We ran LAK ΔSCF on r2SCAN geometries on the O atom (of those within 4 Å) whose 1s level changes most at an O vacancy (charge 0) in amorphous GaZnO_x (Ga/Zn = 1/5) (remark: not checked against measurements; a learned potential made the glass) and found that its core-level O 1s binding-energy shift (relative to its element's mean in the defect-free film, mean over 8 sites) is -0.28 eV, its core-level O 1s binding-energy shift (relative to its element's mean in the defect-free film, lowest of 8 sites) is -0.84 eV, its core-level O 1s binding-energy shift (relative to its element's mean in the defect-free film, highest of 8 sites) is 0.32 eV and its scatter (1σ) of the core-level O 1s binding-energy shift (over 8 sites) is 0.39 eV.